Calculated properties

Within DD-PBE0 on HSE06 geometries, Y(Zr)-Y(Zr) in tetragonal ZrSiO4 [I4_1/amd, tetragonal] (charge -1, spin 1/2, about Cs symmetry, nucleus: Y with 8 O at 2.17 to 2.39 Å, part of the defect, 2.34 Å from the atom with the most spin) (remark: the isotropic part lacks core polarization) is found to have a ⁸⁹Y isotropic hyperfine coupling constant of 3.63 MHz and a ⁸⁹Y dipolar hyperfine coupling constant T (A∥ = A_iso + 2T) of 0.14 MHz.
An O atom (neighbours In at 2.01 Å (which has 5 O), In at 2.08 Å (5 O), In at 2.59 Å (6 O)) in InGaZnO4 (amorphous, low density, 5.53 g/cm³) (sample 4, generated by quenching, no defect introduced, smeared by 1 eV, energy axis anchored to the peak position measured for ZnO) was studied in LAK with a full core hole on r²SCAN geometries (remark: such values missed their lab check; a learned potential made the glass), where its energy position of peak 5 of 5 in the O K-edge X-ray absorption near-edge structure equals 545.8 eV.
The etch step (*O)SiF2(CH3) + HF(g) + NH3(g) → *OH + NH3(g) + SiF3(CH3)(g) (HF breaking the last Si-O back bond, with NH3 as the proton's relay) on OH-terminated SiO2(101) (α-cristobalite, single silanols, 4.9 OH nm⁻²) (cell area 1.63 nm²) was studied in r²SCAN+rVV10 (remark: the saddle covers only a later part of the step; charges from the smooth valence density), where its transition-state Bader charge q of the reacting oxygen atom equals -1.52 e, its transition-state Bader charge q of the reacting silicon atom equals 3.14 e, its transition-state Bader charge q of the reacting fluorine atom equals -0.85 e and its transition-state Bader charge q of the reacting nitrogen atom equals -1.30 e.
An In atom (neighbours O at 2.07, 2.08, 2.11, 2.14 and 2.19 Å; nearest metal Ga at 3.14 Å; 5.97 Å from the defect) at an O vacancy with one H 6.0 Å away (charge 0; as H on metal; the missing O was bonded to 1 In and 2 Ga; the metals nearest to the vacant site are In at 2.0 Å, Zn at 2.2 Å, Ga at 2.5 Å, Ga at 3.0 Å and In at 3.1 Å) in In-Ga-Zn oxide (amorphous, 2:3:1 metal atomic ratio) was studied in LAK on r²SCAN geometries (remark: a learned potential made the glass; this form is never the stable one in HSE06), where its s-orbital spin population in the atom's PAW sphere equals 0.001 electrons, its p spin population ρp inside the atom's PAW sphere equals -0.002 electrons and its l = 2 spin population in the atom's PAW augmentation sphere equals -0.001 electrons.
Sn(Ge)-V(Si) in zincblende Si0.5Ge0.5 (an ordered alloy, charge -1, spin 1/2, about Cs symmetry, nucleus: Si with 4 Ge at 2.39 to 2.40 Å, 7.14 Å from the atom with the most spin, mean of 2 alike) was studied in hybrid DFT (HSE06) (remark: sensitive to the k-mesh), where its site spin magnetisation (Voronoi-cell integration) equals 0.012 electrons, its s-orbital spin population in the atom's PAW sphere equals 0.001 electrons and its p contribution to the site's PAW-sphere spin magnetisation equals 0.005 electrons.
Within hybrid DFT (HSE06), Mo on In's site next to a vacancy of In in bixbyite In2O3 [Ia-3] (on the In site with 6 O neighbours at a mean 2.18 Å and the In site with 6 O neighbours at a mean 2.19 Å, net spin 1 μB at charge +1 and 0 μB at charge 0) (remark: one charge is never the lowest (negative U); such energies were too low in their lab check) is found to have an Eem^vert (e⁻ capture, initial q = +1) of 0.41 eV and a vertical optical ionization energy, electron to the conduction band, initial charge state 0 of 2.51 eV.
Within RPBE//rev-vdW-DF2, the surface reaction HCOOH(ads) → HCO(ads) + OH(ads) on (CH3)3CN-covered Mo(110) (2.9 (CH3)3CN per nm²) (supercell area of 1.75 nm²) (remark: not checked against measurements) is found to have a ΔrE for separately adsorbed species of -1.42 eV.
N(O)-Si(La) in hexagonal La2O3 (charge +3, at a 4-fold site of O, C1 symmetry, local vibrational mode: the highest of 5, mainly a stretch of O-N) was studied in HSE06 at r²SCAN's lattice (remark: its lab check passed, but had no case like this), where its harmonic wavenumber equals 1174 cm^-1.
Within PBEsol ΔSCF on HSE06 geometries, a Zn atom (bonded to 4 O at 1.94 to 2.19 Å; 2.5 Å from the defect's centre; 1.1 Å into the amorphous InGaZn4O7 from the interface) at an O vacancy with added H (charge +3; 1.0 Å into the amorphous HfO2 from the interface) in a stack of amorphous HfO2 on amorphous InGaZn4O7 (remark: atoms' shifts narrowly missed their lab check; one small model of the interface; includes a wider rearrangement of the stack; atoms move off their sites; the passivant doesn't stay bonded at the defect) is found to have a Zn 2p core-level shift (CLS) referenced to the same atom in the defect-free cell of 0.59 eV, a contribution of initial-state effects to the zinc 2p XPS shift compared with the same atom without the defect of 0.56 eV and a final-state term of ΔEB(Zn 2p) relative to the same atom in the defect-free model of 0.03 eV.
Within r²SCAN + harmonic transition-state theory, near-interface O vacancy in GeO2/Ge(001) (2.1 Å into the amorphous GeO2 from interface 1, total charge +1, reaction: Ge-H-Ge → Ge-Ge + H on a nearby anion) (remark: one path at one site in one model; the products have a lower arrangement; only H's modes are counted; no tunnelling; not checked against measurements) is found to have a reverse H/D kinetic isotope effect at 125 °C of 4.8 and a reverse H/D kinetic isotope effect at 400 °C of 2.6.
Ni transport along the coincidence interface of Rh(111) with α-Al2O3(0001), Al-terminated (3:1 supercell match, relative rotation 30°, with the strain (-2.2% and -2.2%) applied to Al2O3) was studied in RPBE (remark: the same calculation in r2SCAN missed its lab check; an idealized interface; the cell's two interfaces act on each other across the thin layer), where its segregation energy from the Rh lattice interior, most stable bulk site as reference (negative = stable segregation) equals -0.16 eV.
the activated complex in the gas-phase protolytic reaction between Ta(CH3)3Cl2 and CH3SH that yields Ta(CH3S)(CH3)2Cl2 and CH4 (singlet-state reaction) was studied in ωB97X-D3(BJ), where its breaking tantalum–carbon bond distance equals 2.34 angstrom, its Mayer bond order of the breaking Ta–C bond equals 0.73, its breaking hydrogen–sulfur bond distance equals 1.54 angstrom, its Mayer bond order of the breaking H–S bond equals 0.56, its incipient Ta–S bond distance equals 2.57 angstrom and its BO_Mayer(Ta–S) of the forming bond equals 0.67.
An In atom (bonded to 5 O and 1 H; to 6 O without the defect; 2.33 Å from the defect) at an O vacancy with one H 2.9 Å away (charge -1; as H on metal; the missing O was bonded to 1 In and 3 Zn; the metals nearest to the vacant site are Zn at 1.5 Å, Zn at 1.6 Å, Zn at 1.9 Å, In at 2.7 Å and In at 2.9 Å) in amorphous InZnO_x (In/Zn = 1/2) was studied in DFT (r2SCAN) (remark: not checked against measurements; a learned potential made the glass; metals trap two of the electrons, and in HSE06 such forms are almost never as stable as charge +1; without the cell's charged background, about 0.2 eV higher per unit of positive charge; with the core hole its sign may differ), where its initial-state indium 1s core-electron binding energy minus its mean value in the film without defects equals -0.08 eV and its change in the atom's initial-state In 1s binding energy on introducing the defect equals 0.27 eV.
Within PBEsol on r²SCAN geometries, an excess Ru atom in non-crystalline ZrSiO4 (q = +3, EF = Eg/2 above the VBM, average of the lowest-energy sites of all cells) (remark: not checked against measurements; a learned potential made the glass) is found to have a solution energy relative to bulk Ru of 3.95 eV and a dissolution energy with respect to a free Ru atom of -3.81 eV.
interstitial H near the Ge(001)/Al2O3 interface (2.2 Å into the amorphous Al2O3 from interface 2, the lower (001) face of Ge against Al2O3, bonded to 1 O at charge +1, bonded to 1 O at charge -1) was studied in hybrid DFT (HSE06) (remark: one site in one model; one charge is only metastable; the H stays a proton, with its electrons on the stack's own atoms; this method missed its lab check), where its (+1/0) charge transition level above the Ge VBM equals 1.03 eV, its EC − Et (+1/0, Ge) equals -0.37 eV, its (+1/0) charge transition level above the VBM of amorphous Al2O3 equals 3.29 eV and its separation between the amorphous Al2O3 conduction-band edge and the +1/0 trap level, EC − Et equals 2.14 eV.
Within PBEsol on rescaled r²SCAN geometries, Cl bound to the Ir vacancy in tetragonal IrO2 [P4_2/mnm, tetragonal] (Cl coordination: 4 O, incl. E_f(V_Ir) vs. elemental Ir, Cl source: HCl, H2 released) (remark: not checked against measurements) is found to have a solution energy E_sol excluding zero-point energy of 5.93 eV and a solution energy with zero-point vibrational energy (ZPVE) evaluated at the r2SCAN level of 5.93 eV.
Within HSE06 on r²SCAN geometries, an O atom (bonded to 2 Ga and 2 Zn at 1.86 to 2.14 Å) in In-Ga-Zn oxide (amorphous, 1:4:1 metal atomic ratio) (defect-free, melt-quenched sample 6) (remark: such values missed their lab check; a learned potential made the glass) is found to have a ¹⁷O C_Q of 3.42 MHz.
Within rev-vdW-DF2, the band of the Hf-N stretch of N bonded to two C and Hf (mixed with the rock of CH3 bonded to C; 3 modes per cell) at the reacting site after the step Si-H* + Hf(NEtMe)4 → Si-Hf(NEtMe)3* + HNEtMe on Si(100)-(2×1)-H phase with all dimers doubly occupied as H–Si–Si–H (1.2 nm² surface cell) (remark: the product may have lower forms) is found to have a harmonic vibrational frequency (intensity-weighted average) of 565 cm^-1.
Within HSE06 on r²SCAN+rVV10 geometries, Pca2₁ ZrO2 with 6.25% Ga on cation sites, compensated by vacancies on 1.56% of O sites ((001) film, biaxial strain ε = +2%, one Zr30Ga2O63 quasirandom cell, lowest-lying unconstrained +P to −P path found, 32 f.u.) is found to have a theoretical Eg (at the transition state) of 5.15 eV.
the gas-phase ligand exchange TiF4 + TiCl4 → TiClF3 + TiCl3F was studied in ωB97M-V on a saddle from the learned potential OrbMol-v2 (remark: not checked against measurements; DFT didn't confirm this saddle), where its electronic energy of the transition structure in step 2 of the 2-step singlet mechanism referenced to the isolated reactants equals -14.5 kJ/mol.
the reaction Sc(acac)3* → Sc(acac)2* + acac* on Al/Sc-terminated Al3Sc(111) precovered with 10.3 Sc per nm² (2.03 nm² cell, acac: acetylacetonate) was studied in rev-vdW-DF2 (remark: this method missed its lab check on clean surfaces' barriers; the surface itself rearranges; it may split as it lands; the saddle has no imaginary mode on a rigid slab), where its intrinsic activation energy of the surface step, from the adsorbed reactant equals 0.40 eV.
Ga(Al)-V(Al) in θ-Al2O3 (charge -2, spin 1/2, on the Al site with 4 O at a mean 1.77 Å and the Al site with 4 O at a mean 1.77 Å, about C1 symmetry, nucleus: Al with 6 O at 1.84 to 2.05 Å, 1.89 Å from the atom with the most spin) was studied in hybrid DFT (HSE06), where its aluminum-27 nuclear quadrupole coupling eQV_zz/h equals 3.98 MHz, its quadrupole asymmetry parameter equals 0.45, its site spin magnetisation (Voronoi-cell integration) equals -0.005 electrons, its s-orbital spin population in the atom's PAW sphere equals -0.003 electrons, its p contribution to the site's PAW-sphere spin magnetisation equals -0.005 electrons and its d contribution to the site's PAW-sphere spin magnetisation equals -0.001 electrons.
the reaction Hf(N(CH3)2)2CpN* + H* → Hf(N(CH3)2)CpN* + HN(CH3)2* on Hf/N-terminated HfN(100) was studied in rev-vdW-DF2 (remark: a much lower path may exist), where its dTS(Hf-N), breaking bond equals 3.56 angstrom, its N-H bond length in the transition state (forming bond) equals 1.41 angstrom, its abs(ν_imag) at the TS, rigid slab equals 662 cm^-1, its q_ads(TS), net Bader charge equals -0.99 e and its ZPE difference between transition state and initial state equals 0.00 eV.
The reaction Si-H + HBr → Si-Br + H2 of one molecule with one Si-H bond in Si46N32C26H28 model of a-SiCN:H at 21 at% H (one representative site, reacting bond 1.5 Å, attacked Si coordinated by H (1.50 Å) and 3 C (1.78, 1.82, 1.97 Å), leaving H by 1 Si) was studied in r²SCAN+rVV10 (remark: barely checked against measurements; the glass is a bond-switching model; other bonds change too; this glass's gap and easiest reactions may be those of defects; probably about 0.2 eV too low, to judge by coupled cluster on molecules), where its TS energy (relative to the isolated molecule and bare glass) equals 0.66 eV and its activation energy relative to the molecule's lowest-energy state next to the bond equals 1.19 eV.
Within DFT (r2SCAN), a Zn atom (bonded to 4 O; 2.71 Å from the defect) at interstitial H (charge -1; as H on metal; nearest metals Zn at 1.6 Å, Ga at 2.6 Å, Zn at 2.7 Å, Zn at 3.0 Å and Ga at 3.0 Å) in amorphous Ga-Zn oxide (Ga:Zn = 1:5) (remark: not checked against measurements; a learned potential made the glass; usually not the lowest form at this charge; includes a lasting rearrangement of the glass; without the cell's charged background, about 0.2 eV higher per unit of positive charge; with the core hole its sign may differ) is found to have an initial-state zinc 1s core-electron binding energy minus its mean value in the film without defects of 0.01 eV and a change in the atom's initial-state Zn 1s binding energy on introducing the defect of 0.04 eV.
Within RPBE on r²SCAN geometries, Sb(i) migration in tetragonal WSi2 [I4/mmm, tetragonal] (remark: not checked against measurements) is found to have an Em in the (001) plane of 2.80 eV and an upper bound on the 3D migration barrier of 3.74 eV.
Within LC-ωPBE-D3(BJ)/SMD//B3LYP-D4, aqueous acid attack by H3O⁺ on cluster-modeled SiGe (SiH2(GeH3)-OH) with hydrolytic Si-O bond rupture (microsolvated by 3 extra waters, 1 mol/L etchant, associative route) (remark: this method missed its lab check; probably too high, as the hydronium must stay beside the bond) is found to have a Δ‡G at 25 °C (greatest increase from the reactants or any preceding local minimum) of 50.1 kJ/mol and a log10 k (Eyring, per bond, k in s⁻¹, 25 °C, 1 M etchant) of 4.0.
Within r²SCAN+rVV10, a shorted capacitor of wurtzite GaN (0001) between SrO-ended SrVO3(001) electrodes (8 cation planes thick, cubic perovskite SrVO3 strained to fit the film, abrupt single-domain model, at the interface that the polarization points toward) (remark: not checked against measurements; an electrode reconstructed) is found to have an areal density of contacts between gallium in the film and oxygen in the electrode of 6.8 per nm², a shortest distance from a film gallium atom to an electrode oxygen atom of 1.89 angstrom, an average Ga(film)–O(electrode) contact distance of 1.90 angstrom, an areal density of contacts between gallium in the film and strontium in the electrode of 20.5 per nm², a shortest distance from a film gallium atom to an electrode strontium atom of 2.87 angstrom and an average Ga(film)–Sr(electrode) contact distance of 3.37 angstrom.
Within rev-vdW-DF2, CH2NH(ads) → CH2(ads) + NH(ads) on Ni2Al3(10-11) with Al termination is found to have a dTS(C-N), breaking bond of 2.24 angstrom, an abs(ν_imag) at the TS, rigid slab of 398 cm^-1, a q_ads(TS), net Bader charge of -2.10 e and a ZPE difference between transition state and initial state of -0.13 eV.
Within DD-PBE0, a single Cl-for-O substitution in an amorphous oxide with cation composition In:Ga:Zn = 2:1:1 (original O-site coordination: Ga, Zn and In at 1.84, 1.86 and 2.14 Å, respectively) (remark: a learned potential made the glass; not checked against measurements; one site in one model; includes a lasting rearrangement of the glass) is found to have a Fermi level, counted upwards from the conduction band minimum, at which the ion takes two electrons and parts into a neutral O vacancy and a distant ion (charge +1) of 0.32 eV.
Within DFT (r2SCAN), a Ga atom (bonded to 4 O; 3.25 Å from the defect) (the 3rd highest in coupling of 3 such) at interstitial H (charge -1; as a hydroxyl; nearest metals Ga at 2.4 Å, Zn at 2.4 Å, In at 2.7 Å, Ga at 3.0 Å and Ga at 3.0 Å) in In-Ga-Zn oxide (amorphous, 1:3:2 metal atomic ratio) (remark: such values missed their lab check; a learned potential made the glass; metals trap two of the electrons, and in HSE06 such forms are almost never as stable as charge +1; the sign means little, as η is near 1) is found to have a ⁷¹Ga NMR quadrupolar coupling parameter C_Q of -18.6 MHz and a η (EFG) of 0.95.
Within hybrid DFT (HSE06), a Be(Ga) center in monoclinic Ga2O3 (charge +1, spin 1, on the Ga site with 4 O at a mean 1.84 Å, about C1 symmetry, nucleus: Ga with 4 O at 1.83 to 1.87 Å, 5.13 Å from the atom with the most spin) (remark: a lower, rearranged state exists; the isotropic part lacks core polarization) is found to have a principal value of A(⁶⁹Ga) closest to zero of -12.0 MHz, a middle principal value of A(⁶⁹Ga) by magnitude of -12.8 MHz and a largest-magnitude principal value of the ⁶⁹Ga hyperfine tensor of -13.0 MHz.